First-principles data

slab model of the orthorhombic Pca21 ZrO2 (101) surface (free-standing, 8 cation layers), polar axis [001], coverage of 4 H2O per 37 Å² on each face, with 1 H⁺ per 37 Å² shifted from the positive face to the negative face by r²SCAN on r²SCAN+rVV10 geometries (remark: not checked against measurements; the bare film is only metastable) => total adsorption energy E_ads of H2O per cell, referenced to the clean film (negative = exothermic) -11.127 eV
a free-standing (011) film of 8 cation layers cut from polar orthorhombic (Pca21) Hf0.5Zr0.5O2, polar axis c, Hf and Zr in alternate planes, with 3 H2O taken up on each face and 1 × (H⁺ taken off on the positive face and H⁺ added on the negative face) per 37 Å² cell by one-shot HSE06 on r²SCAN+rVV10 orbitals and geometries (remark: not checked against measurements; the bare film is only metastable) => total adsorption energy E_ads of H2O per cell, referenced to the clean film (negative = exothermic) -7.999 eV
slab model of the antipolar orthorhombic Pbca HfO2 (010) surface (free-standing, 6 cation layers), indexing cell 10.0 Å × 5.2 Å × 5.0 Å, HF uptake of 2 per 50 Å² per side by one-shot HSE06 on r²SCAN+rVV10 orbitals and geometries (remark: not checked against measurements; the bare film is only metastable) => reaction energy per HF taken up by the bare film (negative if exothermic) -2.560 eV